According to r2SCAN+rVV10, the band of the antisymmetric Si-H stretch of SiH2 bonded to two Si (one mode per cell) at the reacting site after the step Si2H6(g) → Si2H5* + H* (at the two atoms of one dimer (bare Si and bare Si)) on clean Si0.5Ge0.5(001)-2×1 (2.5 nm² cell) (remark: not checked against measurements; the product may have lower forms) has an infrared intensity per cell for polarization perpendicular to the surface of 0.5 km/mol.

According to rev-vdW-DF2, the band of the O-H stretch of hydrogen-bonded OH bonded to two Hf (the 2nd highest in wavenumber of 3 such; one mode per cell) at the reacting site before the step O-H* + (O)2HfCl2* → (O)3HfCl* + HCl (earlier: HfCl4 binds at O-H and loses Cl as HCl, then the grafted group loses Cl as HCl to another O-H; one surface proton had also moved) on hydroxylated (001) surface of monoclinic HfO2 with 7.6 bridging OH groups per nm² (computational cell 1.1 nm² in area) (remark: not checked against measurements) has an infrared intensity per cell for polarization perpendicular to the surface of 2.6 km/mol.

At the DFT-PBEsol level, the band of the symmetric C-H stretch of CH3 bonded to Ir (one mode per cell) at the reacting site after the step SiMe3* → SiMe2* + Me* (earlier: SiMe3(NMe2) dissociates at its bond to NMe2) on pristine Ir(111) slab (computational cell 1.0 nm² in area) (remark: not checked against measurements; the product may have lower forms) shows an infrared intensity per cell for polarization perpendicular to the surface of 5.2 km/mol.

According to DFT-PBEsol, the band of the Si-O stretch of OH bonded to Si (mixed with the bend of OH bonded to Si; motion of the slab's own bonds; 6 modes per cell) at the reacting site before the step O-H* + HfCp2Me2 → O-Hf(C5H5)2Me* + CH4 on alpha-cristobalite SiO2 (101) surface carrying 4.9 × 10¹⁴ single silanols/cm² (computational cell 1.6 nm² in area) (remark: not checked against measurements; rough, from few k-points) has an in-plane infrared intensity Ix + Iy per cell of 740 km/mol.

According to rev-vdW-DF2, the band of the antisymmetric C-H stretch of CH3 bonded to Si (the lower in wavenumber of 2 such; 5 modes per cell) at the reacting site after the step SiMe3(NMe2) → SiMe3* + NMe2* on bare hexagonal La2O3(0001) (1.2 nm² cell) (remark: not checked against measurements; the product may have lower forms) has an infrared intensity per cell for polarization perpendicular to the surface of 12 km/mol.

At the DFT-PBEsol level, the band of the symmetric C-H stretch of CH3 bonded to Si (2 modes per cell) at the reacting site after the step SiMe2(NMe2)2 → SiMe2(NMe2)* + NMe2* on bare α-Al2O3(0001) (1.4 nm² cell) (remark: not checked against measurements; other bonds also changed, which the equation doesn't show; the product may have lower forms; rough, from few k-points) shows an in-plane infrared intensity Ix + Iy per cell of 270 km/mol.

At the DFT-PBEsol level, the band of the C-H stretch of CH3 bonded to N (the lower in wavenumber of 2 such; one mode per cell) at the reacting site after the step SiMe3(NMe2) → SiMe3* + NMe2* on (2×1)-O on Mo(110), 0.5 ML, threefold hollow adsorption (computational cell 1.1 nm² in area) (remark: not checked against measurements; the product may have lower forms) shows an infrared intensity per cell for polarization perpendicular to the surface of 3.0 km/mol.

At the r2SCAN+rVV10 level, the band of the bend of SiH bonded to three Si (2 modes per cell) at the reacting site before the step Si-H* + Hf(NEtMe)4 → Si-NEtMe* + HfH(NEtMe)3 on H-terminated Si(100)-(2×1) (one H per dimer atom) (computational cell 1.2 nm² in area) (remark: not checked against measurements) shows an infrared intensity per cell for polarization perpendicular to the surface of 0.2 km/mol.

At the rev-vdW-DF2 level, the band of the N-H stretch of weakly hydrogen-bonded NH2 bonded to Hf and Si (the lower in wavenumber of 2 such; one mode per cell) at the reacting site after the step N-H* + HfI4 → N-HfI3* + HI on β-Si3N4(0001) with 6.0 NH2 and 6.0 NH per nm² (1.5 nm² cell) (remark: not checked against measurements; the product may have lower forms) shows an infrared intensity per cell for polarization perpendicular to the surface of 38 km/mol.

At the rev-vdW-DF2 level, the band of the Ti-F stretch of F bonded to Ti (one mode per cell) on fluorinated rutile TiO2(110), with 5.2 terminal F and 5.2 bridging F per nm² (computational cell 1.1 nm² in area) (remark: not checked against measurements; one of several forms of this termination) shows an infrared intensity per cell for polarization perpendicular to the surface of 330 km/mol.

At the rev-vdW-DF2 level, the band of the C-C stretch of CH bonded to two C and Ru (the highest in wavenumber of 5 such; 2 modes per cell) at the reacting site after the step RuCp2 → Ru(C5H5)* + C5H5* on pristine Ru(0001) slab (computational cell 1.0 nm² in area) (remark: not checked against measurements; the product may have lower forms) shows an infrared intensity per cell for polarization perpendicular to the surface of 0.4 km/mol.

At the rev-vdW-DF2 level, the band of the antisymmetric N-C stretch of CH3 bonded to N (mixed with the rock of CH3 bonded to N; the lower in wavenumber of 2 such; one mode per cell) at the reacting site after the step SiMe3* → SiMe2* + Me* (earlier: SiMe3(NMe2) dissociates at its bond to NMe2) on pristine Al(111) slab (computational cell 1.1 nm² in area) (remark: not checked against measurements; the product may have lower forms) shows an infrared intensity per cell for polarization perpendicular to the surface of 0.0 km/mol.